r2SCAN predicts that Hf3H2Te2 (I41/acd) has a mean atomic volume of 18.6 Å3/atom. r2SCAN predicts that the niobium silicide Nb2Si (I4/mcm, tetragonal) has a formation energy of -0.63 eV per atom. PET-MAD, by classical dynamics at 300 K gives the tantalum nickel silicide TaNi12Si3 (Im-3m, cubic) (temperature: 1600) a linear expansion coefficient α at room temperature from uMLIP molecular dynamics of 13.5 ppm/°C. HSE06 predicts that the magnesium osmium molybdenum oxide Mg23OsMo8O48 (R3, rhombohedral) has a calculated bandgap of 1.36 eV. HSE06 predicts that Na2CdSiSe4 (P-421m, tetragonal) has a calculated E_g^dir of 2.89 eV and a calculated band gap including spin-orbit coupling of 2.58 eV. HSE06 gives Ag4SnGe3P4H12I12 (P1) (carriers: holes) a HSE06 hole effective mass along the lightest direction of 0.41 m0, a m_h* in the heaviest direction (HSE06) of 0.75 m0, an assured HSE06 hole DOS effective mass of 0.47 m0, a hole Fermi surface complexity factor (HSE06) of 0.9, an assured HSE06 complexity factor for holes of 0.9 and a minimum vertical separation between the two highest valence bands near the VBM (HSE06) of 0.32 eV. HSE06+D3 gives InSiTe3 (P-31m, trigonal) a mean atomic volume of 29.1 Å3/atom. r2SCAN predicts that Ti3AsS3 (P63/m, hexagonal) (remark: the magnetic order is undecided) has a max. atomic moment of 0.31 Bohr magnetons, a saturation magnetic polarisation J_s of 0.00 T, an abs(P(E_F)) of 0.00 % and an energy change from FM to the most stable non-FM ordering of -4 meV per magnetic atom. r2SCAN predicts that the calcium zirconium nitride CaZrN2 (C2/c, monoclinic) has a formation energy of -1.73 eV per atom. r2SCAN+rVV10 predicts that NaHf4C18S8 (P3m1, trigonal) has a mean atomic volume of 15.5 Å3/atom. PBEsol gives the praseodymium silicide Pr3Si2 (R-3, rhombohedral) a crystallographic density D_x of 5.91 g/cc, a decomposition energy ΔE_d (compound minus competing phases) of 68 meV per atom and a total density of states (TDOS) at E_F of 1.42 per eV per atom. Measurements on Pr3Si2 (P4/mbm) find a density of 6.044 g/cm³ (X-ray). r2SCAN+DMFT at 600 K with a fixed double counting, paramagnetic gives Co3Ni2Pt (C2) (double counting: fixed, kelvin: 600) a band gap of the paramagnetic state from DMFT of 0.0 eV.